Simulation summary

| compound | space group | theory | result |
|---|---|---|---|
| orthorhombic In3Cu | Pnma, orthorhombic | r2SCAN meta-GGA | calculated band gap 0.00 eV |
| monoclinic V5TlS8 | Cm, monoclinic | r2SCAN meta-GGA | average electron effective mass 5.70 m₀ |